Computed values

[r2SCAN+D4] Cu3AuI4 (space group P-43m): crystallographic density Dx = 6.54 g/cm^3, energy relative to the most stable decomposition products = 102 meV/atom
[r2SCAN+rVV10] CsICl4 (space group C2/c): crystallographic density Dx = 3.40 g/cm^3, energy relative to the most stable decomposition products = -49 meV/atom, E_coh per atom = 2.35 eV/atom; vs measured: CsICl4 (phase not stated): density 3.374 g/cm³
[DFT-r2SCAN] Li5Ca9(BO3)7F2 (space group P1): crystallographic density Dx = 2.76 g/cm^3, energy relative to the most stable decomposition products = 5 meV/atom, E_coh per atom = 6.02 eV/atom
[DFT-r2SCAN] CoB2N2 (space group P3m1): crystallographic density Dx = 5.13 g/cm^3, energy relative to the most stable decomposition products = 229 meV/atom, E_coh per atom = 6.21 eV/atom, density of states at the Fermi level = 0.16 per eV per atom
[r2SCAN+rVV10] AgInSiTe4 (space group I-4): crystallographic density Dx = 5.72 g/cm^3, energy relative to the most stable decomposition products = -7 meV/atom, E_coh per atom = 3.19 eV/atom
[r2SCAN+rVV10] MgPtSi (space group Pnma): crystallographic density Dx = 8.63 g/cm^3, energy relative to the most stable decomposition products = -6 meV/atom, E_coh per atom = 5.01 eV/atom, density of states at the Fermi level = 0.27 per eV per atom
[r2SCAN+rVV10] BaGa2Se4 (space group Cccm): crystallographic density Dx = 4.91 g/cm^3, energy relative to the most stable decomposition products = -29 meV/atom, E_coh per atom = 4.00 eV/atom; vs measured: density 4.78 g/cm³ (SrAl2Se4 type, directly measured density)
[DFT-r2SCAN] CsSn(CO3)F (space group P-6m2): crystallographic density Dx = 4.47 g/cm^3, energy relative to the most stable decomposition products = 145 meV/atom, E_coh per atom = 4.80 eV/atom